Computed values

r2SCAN meta-GGA gives GaFe3Ta2 in R-3m a density of 12.10 g/cm³, an energy above competing phases of 10 meV/atom, a cohesive energy of 5.66 eV/atom and a states at Fermi level of 0.67 per eV per atom.